At the DFT-r2SCAN level, Hf3ZrNi4Ge4 (Pm, No. 6) shows a mass per unit volume of 10.49 g/cm³, an average nearest-neighbor distance of 2.506 angstrom, an a-axis lattice constant of 6.500 angstrom, a b of 3.854 angstrom, a cell length c of 7.276 angstrom and an interaxial angle β in the conventional cell of 90.12 deg.
At the DFT-r2SCAN level, Ti3VRu2Si4 (Amm2) shows a mass per unit volume of 5.892 g/cm³, an average nearest-neighbor distance of 2.440 angstrom, an a-axis lattice constant of 3.830 angstrom, a b of 8.739 angstrom, a cell length c of 8.573 angstrom and a mean nearest-neighbour (NN) distance of titanium for a coordination number of 15 of 2.907 angstrom.
According to DFT-PBEsol, Ni3Pd2Ag3 (C2) has a mass per unit volume of 10.71 g/cm³, an average nearest-neighbor distance of 2.636 angstrom, an a-axis lattice constant of 5.388 angstrom, a b of 10.81 angstrom, a cell length c of 4.643 angstrom and an interaxial angle β in the conventional cell of 125.3 deg.
According to DFT-r2SCAN, Mo3MnRu2 (P4/mmm, No. 123) has a mass per unit volume of 10.29 g/cm³, an average nearest-neighbor distance of 2.708 angstrom and a mean nearest-neighbour (NN) distance of molybdenum for a coordination number of 14 of 2.902 angstrom.
At the DFT-HSE06 level, GaAl2P3 (Cc, No. 9) shows a mass per unit volume of 2.936 g/cm³, an average nearest-neighbor distance of 2.366 angstrom, an a-axis lattice constant of 6.695 angstrom, a b of 11.60 angstrom, a cell length c of 6.695 angstrom and an interaxial angle β in the conventional cell of 109.5 deg.
According to DFT-r2SCAN, CdHg4Se2S3 (C2, No. 5) has a mass per unit volume of 7.092 g/cm³, an average nearest-neighbor distance of 2.581 angstrom, an a-axis lattice constant of 13.47 angstrom, a b of 6.031 angstrom, a cell length c of 9.524 angstrom and an interaxial angle β in the conventional cell of 135.0 deg.
At the DFT-r2SCAN level, BaSrSnGeN4 (I-4, No. 82) shows a mass per unit volume of 5.925 g/cm³, an average nearest-neighbor distance of 2.110 angstrom, an a-axis lattice constant of 5.879 angstrom, a cell length c of 7.660 angstrom, a mean nearest-neighbour (NN) distance of tin for a coordination number of 4 of 2.072 angstrom and a mean nearest-neighbour (NN) distance of germanium for a coordination number of 4 of 1.891 angstrom.
At the DFT-HSE06 level, Hf3TiSe8 (P1, No. 1) shows a mass per unit volume of 7.659 g/cm³, an average nearest-neighbor distance of 2.595 angstrom, an a-axis lattice constant of 6.287 angstrom, a b of 6.367 angstrom, a cell length c of 6.582 angstrom and a mean nearest-neighbour (NN) distance of hafnium for a coordination number of 7 of 2.723 angstrom.
At the DFT-r2SCAN level, Ca2Nb2SnGe (Cmcm, No. 63) shows a mass per unit volume of 5.394 g/cm³, an average nearest-neighbor distance of 2.901 angstrom, an a-axis lattice constant of 5.820 angstrom, a b of 16.61 angstrom, a cell length c of 5.827 angstrom and a mean nearest-neighbour (NN) distance of germanium for a coordination number of 9 of 3.000 angstrom.
According to DFT-r2SCAN, Ag6SnSO8 (I4_1/amd, No. 141) has a mass per unit volume of 6.606 g/cm³, an average nearest-neighbor distance of 1.916 angstrom, an a-axis lattice constant of 7.079 angstrom, a cell length c of 18.58 angstrom and a mean nearest-neighbour (NN) distance of tin for a coordination number of 4 of 1.964 angstrom.
At the rev-vdW-DF2 level, Te6As3P5 (Pm, No. 6) shows a mass per unit volume of 5.621 g/cm³, an average nearest-neighbor distance of 2.620 angstrom, an a-axis lattice constant of 6.754 angstrom, a b of 3.916 angstrom, a cell length c of 13.01 angstrom and an interaxial angle β in the conventional cell of 100.7 deg.
At the DFT-r2SCAN level, SrAl2S2Se2 (Cccm, No. 66) shows a mass per unit volume of 3.389 g/cm³, an average nearest-neighbor distance of 2.429 angstrom, an a-axis lattice constant of 6.087 angstrom, a b of 10.76 angstrom, a cell length c of 10.89 angstrom and a mean nearest-neighbour (NN) distance of strontium for a coordination number of 8 of 3.219 angstrom.
At the DFT-r2SCAN level, Ga2SbBi (I-42d, No. 122) shows a mass per unit volume of 6.426 g/cm³, an average nearest-neighbor distance of 2.684 angstrom, an a-axis lattice constant of 6.242 angstrom, a cell length c of 12.47 angstrom and a mean nearest-neighbour (NN) distance of gallium for a coordination number of 4 of 2.703 angstrom.
According to DFT-r2SCAN, CuHgCo2S4 (P2/m) has a mass per unit volume of 6.199 g/cm³, an average nearest-neighbor distance of 2.228 angstrom, a mean nearest-neighbour (NN) distance of mercury for a coordination number of 2 of 2.407 angstrom and a mean nearest-neighbour (NN) distance of copper for a coordination number of 2 of 2.202 angstrom.
At the DFT-PBEsol level, Mg2Au3Ag2Hg2 (Cm, No. 8) shows a mass per unit volume of 13.04 g/cm³, an average nearest-neighbor distance of 2.851 angstrom, an a-axis lattice constant of 9.543 angstrom, a b of 4.023 angstrom, a cell length c of 8.908 angstrom and an interaxial angle β in the conventional cell of 110.7 deg.
At the DFT-HSE06 level, Fr9Bi2Sb (Immm, No. 71) shows a mass per unit volume of 6.426 g/cm³, an average nearest-neighbor distance of 4.103 angstrom, an a-axis lattice constant of 6.765 angstrom, a b of 9.581 angstrom, a cell length c of 20.31 angstrom and a mean nearest-neighbour (NN) distance of bismuth for a coordination number of 8 of 4.176 angstrom.